{"formula": "Ag2CdSiS4", "sg": "Pmn21", "xc": "r2SCAN", "mean Bader atomic volume of silver [Å³]": 22.0, "mean Bader atomic volume of cadmium [Å³]": 20.0, "mean Bader atomic volume of silicon [Å³]": 5.9, "mean Bader atomic volume of sulfur [Å³]": 27.0}
{"formula": "orthorhombic Sr₂AuPaS₅", "sg": "Cmc2₁", "xc": "r²SCAN+rVV10", "mean Bader atomic volume of strontium [Å³]": 18.9, "mean Bader atomic volume of gold [Å³]": 23.2, "mean Bader atomic volume of protactinium [Å³]": 18.6, "mean Bader atomic volume of sulfur [Å³]": 27.3}
{"formula": "rhombohedral Ba₆RhCuAu₂", "sg": "R3", "xc": "r2SCAN", "mean Bader atomic volume of barium [Å³]": 38.8, "mean Bader atomic volume of rhodium [Å³]": 44.1, "mean Bader atomic volume of copper [Å³]": 44.1, "mean Bader atomic volume of gold [Å³]": 48.0}
{"formula": "rhombohedral Cs₂YNpO₆", "sg": "R3̄m", "xc": "r2SCAN", "mean Bader atomic volume of cesium [Å³]": 32.3, "mean Bader atomic volume of yttrium [Å³]": 13.1, "mean Bader atomic volume of neptunium [Å³]": 13.2, "mean Bader atomic volume of oxygen [Å³]": 15.8}
{"formula": "Li3Fe(CO3)(PO4)", "sg": "P21/m", "xc": "r²SCAN+U", "mean Bader atomic volume of lithium [Å³]": 3.4, "mean Bader atomic volume of iron [Å³]": 9.9, "mean Bader atomic volume of carbon [Å³]": 3.3, "mean Bader atomic volume of phosphorus [Å³]": 2.8, "mean Bader atomic volume of oxygen [Å³]": 15.2}
{"formula": "orthorhombic Ba₂NiAs₃", "sg": "Fmmm", "xc": "r²SCAN+rVV10", "mean Bader atomic volume of barium [Å³]": 27.0, "mean Bader atomic volume of nickel [Å³]": 18.2, "mean Bader atomic volume of arsenic [Å³]": 28.6}
{"formula": "tetragonal TiCo₃Ga₂", "sg": "P4/mmm", "xc": "r2SCAN", "mean Bader atomic volume of titanium [Å³]": 9.1, "mean Bader atomic volume of cobalt [Å³]": 13.3, "mean Bader atomic volume of gallium [Å³]": 12.2}
{"formula": "C4H6EuN3O7", "sg": "P3221", "xc": "r²SCAN+rVV10", "mean Bader atomic volume of europium [Å³]": 14.8, "mean Bader atomic volume of carbon [Å³]": 6.7, "mean Bader atomic volume of oxygen [Å³]": 15.9, "mean Bader atomic volume of nitrogen [Å³]": 12.2, "mean Bader atomic volume of hydrogen [Å³]": 2.0}
{"formula": "orthorhombic Sc₄BiSe₂", "sg": "Cmcm", "xc": "r2SCAN", "mean Bader atomic volume of scandium [Å³]": 14.2, "mean Bader atomic volume of bismuth [Å³]": 42.4, "mean Bader atomic volume of selenium [Å³]": 29.9}
{"formula": "tetragonal Sc₂GaAl₂", "sg": "P4/mbm", "xc": "r2SCAN", "mean Bader atomic volume of scandium [Å³]": 12.9, "mean Bader atomic volume of gallium [Å³]": 29.1, "mean Bader atomic volume of aluminum [Å³]": 20.4}
{"formula": "monoclinic V₂Mo", "sg": "C2/m", "xc": "r2SCAN", "mean Bader atomic volume of vanadium [Å³]": 12.2, "mean Bader atomic volume of molybdenum [Å³]": 17.6}
{"formula": "hexagonal LaPt₅", "sg": "P6/mmm", "xc": "r2SCAN", "mean Bader atomic volume of lanthanum [Å³]": 20.0, "mean Bader atomic volume of platinum [Å³]": 18.4}
{"formula": "tetragonal TiTaCo₂Ir₂Zn₂", "sg": "P4̄m2", "xc": "r2SCAN", "mean Bader atomic volume of titanium [Å³]": 9.0, "mean Bader atomic volume of tantalum [Å³]": 12.5, "mean Bader atomic volume of cobalt [Å³]": 12.6, "mean Bader atomic volume of iridium [Å³]": 20.5, "mean Bader atomic volume of zinc [Å³]": 11.0}
{"formula": "Y3Ni6Zn5", "sg": "Immm", "xc": "r2SCAN", "mean Bader atomic volume of yttrium [Å³]": 15.1, "mean Bader atomic volume of nickel [Å³]": 15.0, "mean Bader atomic volume of zinc [Å³]": 16.4}
{"formula": "tetragonal TiNi₁₂Ga₃", "sg": "P4/mmm", "xc": "r2SCAN", "mean Bader atomic volume of titanium [Å³]": 8.8, "mean Bader atomic volume of nickel [Å³]": 11.4, "mean Bader atomic volume of gallium [Å³]": 11.0}
{"formula": "BaZrSiO5", "sg": "C2/c", "xc": "r2SCAN", "mean Bader atomic volume of barium [Å³]": 23.5, "mean Bader atomic volume of zirconium [Å³]": 10.2, "mean Bader atomic volume of silicon [Å³]": 2.9, "mean Bader atomic volume of oxygen [Å³]": 15.7}
{"formula": "tetragonal Nb₅Mo₄", "sg": "I4/mmm", "xc": "r2SCAN", "mean Bader atomic volume of niobium [Å³]": 16.0, "mean Bader atomic volume of molybdenum [Å³]": 17.9}
{"formula": "cubic Ba₂AlPaO₆", "sg": "Fm3̄m", "xc": "r2SCAN", "mean Bader atomic volume of barium [Å³]": 21.7, "mean Bader atomic volume of aluminum [Å³]": 3.4, "mean Bader atomic volume of protactinium [Å³]": 14.8, "mean Bader atomic volume of oxygen [Å³]": 13.3}
{"formula": "RbNiThS3", "sg": "Cmcm", "xc": "r²SCAN+rVV10", "mean Bader atomic volume of rubidium [Å³]": 27.0, "mean Bader atomic volume of nickel [Å³]": 13.7, "mean Bader atomic volume of thorium [Å³]": 20.6, "mean Bader atomic volume of sulfur [Å³]": 30.4}
{"formula": "monoclinic Hg₃HfS₂Cl₆", "sg": "P2₁/c", "xc": "r²SCAN+rVV10", "mean Bader atomic volume of mercury [Å³]": 23.1, "mean Bader atomic volume of hafnium [Å³]": 11.4, "mean Bader atomic volume of sulfur [Å³]": 24.7, "mean Bader atomic volume of chlorine [Å³]": 29.4}
{"formula": "monoclinic SrLaMnTiO₆", "sg": "P2/c", "xc": "r²SCAN+U", "mean Bader atomic volume of strontium [Å³]": 15.5, "mean Bader atomic volume of lanthanum [Å³]": 17.5, "mean Bader atomic volume of manganese [Å³]": 7.4, "mean Bader atomic volume of titanium [Å³]": 6.7, "mean Bader atomic volume of oxygen [Å³]": 12.2}
{"formula": "triclinic C₁₃H₁₄Cl₂SiZr", "sg": "P1̄", "xc": "r²SCAN+rVV10", "mean Bader atomic volume of zirconium [Å³]": 12.3, "mean Bader atomic volume of silicon [Å³]": 5.0, "mean Bader atomic volume of carbon [Å³]": 11.6, "mean Bader atomic volume of hydrogen [Å³]": 6.6, "mean Bader atomic volume of chlorine [Å³]": 33.4}
{"formula": "KOsONCl5", "sg": "P21/m", "xc": "r²SCAN+rVV10", "mean Bader atomic volume of potassium [Å³]": 21.1, "mean Bader atomic volume of osmium [Å³]": 12.9, "mean Bader atomic volume of oxygen [Å³]": 16.6, "mean Bader atomic volume of nitrogen [Å³]": 10.9, "mean Bader atomic volume of chlorine [Å³]": 29.3}
{"formula": "monoclinic Na₂CdUCl₈", "sg": "P2/m", "xc": "r²SCAN+U", "mean Bader atomic volume of sodium [Å³]": 9.4, "mean Bader atomic volume of cadmium [Å³]": 17.2, "mean Bader atomic volume of uranium [Å³]": 19.1, "mean Bader atomic volume of chlorine [Å³]": 34.1}